Computed values

Task: estimate the r2SCAN result for Na substituting for Ba in BaCu3O4 [Cmmm] (1 in 4).
Answer: density of states within about 0.4 eV of the Fermi level 0.141 states/eV per atom, spin polarisation near the Fermi level 73.68 %, net spin moment of the cell 3 μB and largest spin moment on one atom 0.515 μB

Q: What does r2SCAN+rVV10 give for a cobalt dopant on a manganese site (Co_Mn) in MnFeRh4Al2 intermetallic [P4/mmm, tetragonal] (1 in 4)?
A: The density of states within about 0.4 eV of the Fermi level is 0.232 states/eV per atom, the spin polarisation near the Fermi level is 18.93 %, the net spin moment of the cell is 34.1 μB and the largest spin moment on one atom is 3.898 μB.